MoNF5* → MoNF4* + F* on the Mo/N-terminated β-Mo2N(001) surface by harmonic transition-state theory on RPBE//rev-vdW-DF2 → 200 °C forward rate constant, log10(k/s⁻¹) 7.4, 300 °C forward rate constant, log10(k/s⁻¹) 8.4, 400 °C forward rate constant, log10(k/s⁻¹) 9.1, log₁₀(k_−1/s⁻¹), reverse step, per site with θ = 1 for each reacting adsorbate, T = 300 °C -7.6
SiOH* → OH* + Si* on Ru(10-11) by harmonic transition-state theory on rev-vdW-DF2 (remark: this method missed its lab check on barriers) → 200 °C forward rate constant, log10(k/s⁻¹) -1.2, 300 °C forward rate constant, log10(k/s⁻¹) 1.1, 400 °C forward rate constant, log10(k/s⁻¹) 2.7, log₁₀(k_−1/s⁻¹), reverse step, per site with θ = 1 for each reacting adsorbate, T = 300 °C 5.7
SiN(CH3)2* → N(CH3)2* + Si* on Mo(321) by harmonic transition-state theory on optB88-vdW//rev-vdW-DF2 (remark: the same calculation in rev-vdW-DF2 missed its lab check on barriers) → 200 °C forward rate constant, log10(k/s⁻¹) 9.1, 300 °C forward rate constant, log10(k/s⁻¹) 9.9, 400 °C forward rate constant, log10(k/s⁻¹) 10.4, log₁₀(k_−1/s⁻¹), reverse step, per site with θ = 1 for each reacting adsorbate, T = 300 °C 1.9
the reaction WO2I2* → WOI2* + O* on W(110) by harmonic transition-state theory on r²SCAN+rVV10//rev-vdW-DF2 (remark: the same calculation in rev-vdW-DF2 missed its lab check on barriers) → 200 °C forward rate constant, log10(k/s⁻¹) 6.6, 300 °C forward rate constant, log10(k/s⁻¹) 7.7, 400 °C forward rate constant, log10(k/s⁻¹) 8.5, log₁₀(k_−1/s⁻¹), reverse step, per site with θ = 1 for each reacting adsorbate, T = 300 °C 3.7, common logarithm of the reaction probability per molecule striking the surface from the gas at 300 °C 0.0
SiH3SiHSiH3* → SiH3SiH* + SiH3* step on the Si-terminated PtSi(011) surface, indexed with b < a < c by harmonic transition-state theory on optB88-vdW//rev-vdW-DF2 (remark: the same calculation in rev-vdW-DF2 missed its lab check on barriers; an earlier saddle may be higher) → 200 °C forward rate constant, log10(k/s⁻¹) 4.0, 300 °C forward rate constant, log10(k/s⁻¹) 5.4, 400 °C forward rate constant, log10(k/s⁻¹) 6.4, log₁₀(k_−1/s⁻¹), reverse step, per site with θ = 1 for each reacting adsorbate, T = 300 °C 2.4
the reaction CH2C(CH)CH* → CH2CCH* + CH* on Ru/Si-terminated CsCl-type RuSi(110) by harmonic transition-state theory on RPBE//rev-vdW-DF2 → 200 °C forward rate constant, log10(k/s⁻¹) 2.4, 300 °C forward rate constant, log10(k/s⁻¹) 4.3, 400 °C forward rate constant, log10(k/s⁻¹) 5.6, log₁₀(k_−1/s⁻¹), reverse step, per site with θ = 1 for each reacting adsorbate, T = 300 °C 5.5
reaction of adsorbed Al(CH3CH(CH2)CH3)3 with adsorbed NiCl2 to give adsorbed Al(CH3CH(CH2)CH3)3Cl and NiCl on the Al/Ni-terminated (110) surface of NiAl by harmonic transition-state theory on RPBE//rev-vdW-DF2 (remark: DFT didn't follow the whole path) → log10 of the forward rate constant in site⁻¹ s⁻¹ at 200 °C and unit coverages 5.9, log10 of the forward rate constant in site⁻¹ s⁻¹ at 300 °C and unit coverages 7.1, log10 of the forward rate constant in site⁻¹ s⁻¹ at 400 °C and unit coverages 8.0, log₁₀(k_−1/s⁻¹), reverse step, per site with θ = 1 for each reacting adsorbate, T = 300 °C 9.4
Al(CH3)Br(a) → Al(CH3)(a) + Br(a) on the Al-terminated (110) face of Al3Ta by harmonic transition-state theory on rev-vdW-DF2 (remark: this method missed its lab check on barriers; the saddle has no imaginary mode on a rigid slab) → 200 °C forward rate constant, log10(k/s⁻¹) 8.7, 300 °C forward rate constant, log10(k/s⁻¹) 9.4, 400 °C forward rate constant, log10(k/s⁻¹) 9.9, log₁₀(k_−1/s⁻¹), reverse step, per site with θ = 1 for each reacting adsorbate, T = 300 °C 12.3
dissociation of adsorbed AlH3 into AlH2* and H* on Al-terminated θ-CuAl2(001) by harmonic transition-state theory on optB88-vdW//rev-vdW-DF2 (remark: the same calculation in rev-vdW-DF2 missed its lab check on barriers; the saddle is mainly another motion than the bond's breaking) → 200 °C forward rate constant, log10(k/s⁻¹) 8.8, 300 °C forward rate constant, log10(k/s⁻¹) 9.6, 400 °C forward rate constant, log10(k/s⁻¹) 10.2, log₁₀(k_−1/s⁻¹), reverse step, per site with θ = 1 for each reacting adsorbate, T = 300 °C 10.3, common logarithm of the reaction probability per molecule striking the surface from the gas at 300 °C 0.0
H elimination from cyclo[CH2CH2CHCHCH]* on Rh(211) to give CpH* + H* by harmonic transition-state theory on RPBE//rev-vdW-DF2 → 200 °C forward rate constant, log10(k/s⁻¹) 9.5, 300 °C forward rate constant, log10(k/s⁻¹) 10.0, 400 °C forward rate constant, log10(k/s⁻¹) 10.3, log₁₀(k_−1/s⁻¹), reverse step, per site with θ = 1 for each reacting adsorbate, T = 300 °C 6.9
SiH3Cl* → SiH2Cl* + H* step on the Si-terminated RhSi(011) slab (MnP prototype, axes b < a < c) by harmonic transition-state theory on rev-vdW-DF2 (remark: this method missed its lab check on barriers) → 200 °C forward rate constant, log10(k/s⁻¹) 10.7, 300 °C forward rate constant, log10(k/s⁻¹) 11.1, 400 °C forward rate constant, log10(k/s⁻¹) 11.3, log₁₀(k_−1/s⁻¹), reverse step, per site with θ = 1 for each reacting adsorbate, T = 300 °C 2.4, common logarithm of the reaction probability per molecule striking the surface from the gas at 300 °C -0.2
reaction Mo(CH3C(CH2)(CH3)N)* → Mo* + CH3C(CH2)(CH3)N* on Mo/Si-terminated tetragonal MoSi2(110) by harmonic transition-state theory on optB88-vdW//rev-vdW-DF2 (remark: the same calculation in rev-vdW-DF2 missed its lab check on barriers; the saddle has no imaginary mode on a rigid slab) → 200 °C forward rate constant, log10(k/s⁻¹) 2.0, 300 °C forward rate constant, log10(k/s⁻¹) 3.9, 400 °C forward rate constant, log10(k/s⁻¹) 5.2, log₁₀(k_−1/s⁻¹), reverse step, per site with θ = 1 for each reacting adsorbate, T = 300 °C 4.0